Computed values

[ωB97M-V//ωB97X-D3(BJ)] gaseous NbCl4(OtBu), name: (tert-butoxo)tetrachloroniobium (remark: the ion is at best metastable): change in the cation's energy on relaxing from the neutral's geometry = -1.03 eV
[ωB97M-V//ωB97X-D3(BJ)] gaseous Fe(CO)4(PF3), name: tetracarbonyl(trifluorophosphine)iron: change in the cation's energy on relaxing from the neutral's geometry = -0.93 eV